First-principles data

r2SCAN meta-GGA gives Ti3AlC (Pm-3m) a density of states within about 0.2 eV of the Fermi level of 0.568 states/eV per atom.
GW (G0W0 from PBE) predicts that AlB3N4 (Pm) has a calculated smallest direct gap of 4.772 eV.
r2SCAN meta-GGA gives TiWO5 (Pmc2_1) (remark: doubtful: it includes the strain energy of another functional's geometry) a formation energy of -2.60 eV per atom.
DFT (PBE) gives Nb2WGe6 (C222) a density of 9.224 g/cm³, a mean distance to the nearest neighbour of 2.663 Å, a lattice constant a of 4.956 Å, a lattice constant b of 8.641 Å, a lattice constant c of 6.772 Å and a mean distance from the Nb site to its 10 nearest neighbours of 2.797 Å.
HSE06@PBE gives ordered Mg0.25Cd0.75S0.5Se0.5 (Cm) (biaxially strained by -3% in the (001) plane) a calculated smallest direct gap of 1.875 eV.
DFT (PBEsol) gives a two-dimensional structure of Ge3S2Te3Se (remark: doubtful) a work function of 5.08 eV.
AM05 predicts that Ge2SbGaTe5 (P3m1) ([0001] axis strained uniaxially by +1.2%) has a density of states within about 0.2 eV of the Fermi level of 0.299 states/eV per atom.
GFN1-xTB (tight binding) gives a two-dimensional structure of ordered W0.5Mo0.5Se2 (uniaxial ε = +0.75% along the shortest lattice translation) a hole mass (harmonic mean over directions) of 0.954 m_e, an energy relative to the unstrained cell of 0.497 meV/atom and a uniaxial stress, positive in tension of 0.655 N/m.
DFT (PBE) gives A15 Cr3Si (biaxially strained by -2.4% in the (111) plane) a lattice constant a of 4.471 Å, a density of 6.849 g/cm³, a mean distance to the nearest neighbour of 2.295 Å, a shortest distance from Cr to its first shell of neighbours of 2.235 Å, a longest distance from Cr to its first shell of neighbours of 2.803 Å and a strain normal to the (111) plane of 1.743 %. Experiment gives unstrained Cr3Si (A15, Pm-3n) a density of 6430 kg/m³, or 6.43 g/cm³. Experiment gives unstrained Cr3Si (cubic, Pm-3n) a = 4.56 Å.
TPSS gives PbHfO3 (Amm2) (remark: doubtful: it includes the strain energy of another functional's geometry) a formation energy of -2.64 eV per atom.
rev-vdW-DF2 predicts that Al2Sn (I4/mmm) (remark: doubtful: it relaxed to a cell whose proportions differ from the given one's by over 8%) has a lowest optical phonon at the zone centre (negative if imaginary) of -35.64 cm⁻¹.
MACE-MPA-0 (machine-learned potential) gives ScYN2 (I4_1/amd) an elastic constant C44 of 117.2 GPa, a Poisson's ratio (Hill average) of 0.219, a longitudinal speed of sound in a polycrystal of 8.410 km/s, a transverse speed of sound in a polycrystal of 5.043 km/s and an elastic Debye temperature of 702.5 K.
DFT (PBE) predicts that ordered Mg0.625Zn0.375O (R3m) (biaxially strained by +1% in the (0001) plane) has a lattice constant a of 3.042 Å, a lattice constant c of 60.07 Å, a density of 4.611 g/cm³, a mean distance to the nearest neighbour of 2.148 Å, a shortest distance from O to its first shell of neighbours of 2.118 Å and a longest distance from O to its first shell of neighbours of 2.213 Å.
DFT (PBE) gives Al2CS (R-3m) ([1-100] axis strained uniaxially by -1%) a volume of 12.1 Å³ per atom.
LAK predicts that ordered Sn0.125Ge0.75Si0.125 (Cm) (biaxially strained by +3% in the (001) plane) has a density of states within about 0.2 eV of the Fermi level of 0.014 states/eV per atom.
DFT (PBE) gives BaGeO3 (P6_3mc) a formation energy of -2.17 eV per atom.
DFT (PBE) predicts that In2GaAl3N6 (Cm) (biaxially strained by +0.75% in the (001) plane) has an energy relative to the unstrained cell of 1.242 meV/atom and a mean in-plane stress, positive in tension of 2.203 GPa.
LDA (VWN) gives a two-dimensional structure of MoZrTaS6 a density of states within about 0.2 eV of the Fermi level of 0.659 states/eV per atom and a largest spin moment on one atom of 0.000 μB.
DFT (PBEsol) predicts that ordered Sc0.5In0.375Ga0.125N (Pm) has a volume of 11.5 Å³ per atom.
r2SCAN meta-GGA predicts that Hg-1223 (HgBa2Ca2Cu3O8) ([100] axis strained uniaxially by +2.4%) has an energy relative to the unstrained cell of 3.734 meV/atom and a uniaxial stress, positive in tension of 3.480 GPa.
DFT (PBE) predicts that ScPO4 (I-4) (biaxially strained by +0.8% in the (001) plane) has a lattice constant a of 5.767 Å, a lattice constant c of 7.991 Å, a density of 1.748 g/cm³, a mean distance to the nearest neighbour of 1.615 Å, a shortest distance from O to its first shell of neighbours of 1.545 Å and a longest distance from O to its first shell of neighbours of 1.545 Å. Experimentally, unstrained ScPO4 (tetragonal, I41/amd) has a density of 3.7 g/cm³.
DFT-LDA predicts that HfC2 (P6/mmm) has a volume of 9.0 Å³ per atom.
DFT (PBE) gives VSe (Fm-3m) (initially in the B1 phase) (remark: not the ground state) a calculated band gap of 0.00 eV.
DFT (PBE) predicts that ScTi6Nb (P-6m2) (+1.5% [1-100]/[0001] shear strain) has a calculated band gap of 0.00 eV.